First-principles data

Q: What does DFT-r2SCAN give for MnN$_2$H$_4$SO$_4$ (Pccn)?
A: The mean on site force constant (Mn) is 133 N/m, the mean on site force constant (N) is 755 N/m, the mean on site force constant (H) is 278 N/m, the mean on site force constant (S) is 1211 N/m and the mean on site force constant (O) is 347 N/m.

Task: estimate the r2SCAN+rVV10 result for C$_4$H$_6$CuO$_6$ (P2$_1$/c).
Answer: mean on site force constant (Cu) 254 N/m, mean on site force constant (H) 219 N/m, mean on site force constant (C) 841 N/m and mean on site force constant (O) 447 N/m

Q: What does DFT-r2SCAN give for NaTiO$_5$P (P2$_1$/c)?
A: The mean on site force constant (Na) is 56 N/m, the mean on site force constant (Ti) is 380 N/m, the mean on site force constant (P) is 963 N/m and the mean on site force constant (O) is 316 N/m.

Task: estimate the r2SCAN+rVV10 result for PbC$_4$NH$_5$S$_2$ (P$\bar{1}$).
Answer: mean on site force constant (N) 732 N/m, mean on site force constant (H) 241 N/m, mean on site force constant (Pb) 85 N/m, mean on site force constant (C) 697 N/m and mean on site force constant (S) 186 N/m